| formula | space group | system | functional | remark | result |
|---|---|---|---|---|---|
| TiSi2 (titanium silicide) | Cmcm, orthorhombic | (011) surface, C49 structure, axes a < c < b, 15.5 Å slab, relaxed in the 1×1 cell, a corrugated cut whose sides interlock by 0.40 Å, with Si outermost on both sides, for the Ti atom 0.66 Å below the outermost atom | r2SCAN | - | z − z_bulk (z along the outward surface normal) -0.11 Å; in-plane shift Δr∥ from the bulk lattice site 0.04 Å; partial charge from Bader analysis 1.24 e; minimum Ti-Si distance 2.547 Å |
| Si0.5Ge0.5(100)-(2×1), with one F on each dimer atom | - | etch step (*Ge)(*Si)GeF2 + H(g) → (*Ge)GeHF2 + *Si• (H• breaking the Ge-Si back bond, from the Ge side; once the site has reacted with 1 F2), at a site with one Ge that starts bonded to F at 1.72, F at 1.78, Si at 2.40 and Ge at 2.43 Å, whose 2.40 Å bond breaks, 1.22 nm² cell | r2SCAN+rVV10 | its k-points omit Γ, so the gap may be too wide; one random arrangement of the alloy | E_HOMO (slab, before reaction, vs. vacuum) -7.05 eV; E_LUMO − E_vac of the slab before reaction -5.56 eV |
| (111)-twinned MnP-type NiSi with Ni replaced by Mn at the twin boundary | - | with 2.63 solute atoms per square nanometre | PBEsol | - | local magnetic moment on the Mn solute 1.84 μ_B |
| Si2N2O | Cmc21 | F on O's site next to P on Si's site, charge +1, spin 1/2, about C1 symmetry, nucleus: P with 3 N at 1.64 to 1.65 Å, part of the defect and with the most spin | r2SCAN on HSE06 geometries | the isotropic part lacks core polarization | isotropic component of the phosphorus-31 hyperfine tensor 1894 MHz; ³¹P anisotropic hyperfine coupling constant b (A∥ = a + 2b) 174 MHz |
| gaseous HfCl3(OEt) | - | name: trichloro(ethoxo)hafnium | binary-encounter-Bethe (BEB) theory on Hartree-Fock orbitals with an ωB97M-V threshold | not checked against measurements | total electron-impact ionization cross section at 12 eV 0.172 Å²; total electron-impact ionization cross section at 15 eV 1.76 Å² |
| a stack of MoS2, MoS2 and WS2 (bottom to top) in AbA CaC BcB stacking | - | sites lettered from the bottom, anions in capitals, strained to a common lattice | optB86b-vdW | not checked against measurements; this method probably binds layers somewhat too strongly | interlayer adhesion energy per interface 25.19 meV/Å² |
| hexagonal La2O3 | P-3m1 | Al on La's site next to Hf on La's site, in its lowest form at each charge | HSE06 | not checked against measurements | ΔV_rel (q = +1, EF = EV) -8.6 Å^3; relaxation volume of the defect with charge +1, electron chemical potential at the CBM -7.8 Å^3; sensitivity of the defect formation energy to biaxial tensile strain in the (001) plane, charge state +1, electron chemical potential at the VBM 376 meV/%; dE_f/dε for uniaxial stress ∥ [100] (ε > 0 in tension, q = +1, EF = E_VBM, min. over orientations) 57 meV/%; max ∂E_form/∂ε for [100] uniaxial stress, tension positive, maximum taken over orientations, charge state q = +1, εF = VBM 68 meV/% |
| polar orthorhombic (Pca21) ZrO2 with Ca on 6.25% of the cation sites and compensating vacancies on 3.12% of the O sites | - | (111) film, equibiaxial strain 0%, one SQS realization, cell contents Zr30Ca2O62 | r2SCAN+rVV10 | not checked against measurements; the polar phase is strongly distorted | a-axis length 5.216 Å; b 5.096 Å; c 5.147 Å |
| reaction cyclo[CH(SiH3)CHCHCHCH]* → cyclo[CH(SiH2)CHCHCHCH]* + H* on Mo/Si-terminated tetragonal MoSi2(110) | - | - | harmonic transition-state theory on optB88-vdW//rev-vdW-DF2 | the same calculation in rev-vdW-DF2 missed its lab check on barriers; an earlier saddle may be higher | log10 of the forward rate constant in s⁻¹ at 200 °C 12.2; log10 of the forward rate constant in s⁻¹ at 300 °C 12.5; log10 of the forward rate constant in s⁻¹ at 400 °C 12.8; log10 of the site-normalized backward rate constant in s⁻¹ at unit coverages, 300 °C 11.4; log10 of the fraction of gas-phase collisions with the surface that lead to reaction at 300 °C 0.0 |
| Al-terminated NiAl(100) with one Ni atom 1.4 Å below the surface replaced by Ir | - | - | BEEF-vdW on rescaled rev-vdW-DF2 geometries | the same calculation in rev-vdW-DF2 missed its lab check on pure metals; the clean slab may be magnetic | E_f(Ir_Ni) vs. solid Ir and FM bulk Ni -0.57 eV |
| dissociation of adsorbed SiH3CH3 into adsorbed SiH2CH3 and H on the Cl-covered, Si-terminated CoSi2(111) surface (9.9 Cl nm⁻²) | - | surface cell area 1.12 nm² | harmonic transition-state theory on RPBE//rev-vdW-DF2 | the layer has a lower arrangement that the search missed; the surface itself rearranges; the layer rearranges into a higher form than its reference, and a lower one may exist; may include a further rebuilding of the surface | log10 of the unblocked reaction probability per gas-surface encounter at 300 °C (no blocking by the layer) -34.2 |
| oxygen-vacancy–nitrogen complex near the interface of an amorphous La2O3 film on amorphous HfO2 | - | 0.5 Å from interface 1 on the amorphous HfO2 side | r2SCAN | one site in one model; a lower structure may be missing; not checked against measurements | DFT reaction energy of passivation against N2 molecules, EF at mid-gap in amorphous La2O3 (negative values exothermic) -0.35 eV; reaction energy of passivation by NH3 with release of 3/2 H2, Fermi level at midgap of amorphous La2O3 (negative = exothermic) 0.64 eV |